Calculated properties

glassy silicon calcium oxynitride (Si0.75Ca0.25O0.683N0.711) by r2SCAN+rVV10 (remark: a learned potential made the glass) -> specific heat capacity in the harmonic approximation at 100 K 0.234 kJ/(kg K), specific heat capacity in the harmonic approximation at 150 K 0.383 kJ/(kg K), specific heat capacity in the harmonic approximation at 200 K 0.510 kJ/(kg K), specific heat capacity in the harmonic approximation at 250 K 0.617 kJ/(kg K), specific heat capacity in the harmonic approximation at 300 K 0.705 kJ/(kg K), specific heat capacity in the harmonic approximation at 400 K 0.836 kJ/(kg K)
glassy Si0.78B0.22Ox by r2SCAN+rVV10 (remark: a learned potential made the glass) -> longitudinal speed of sound 5.41 km s⁻¹, transverse sound velocity 3.22 km s⁻¹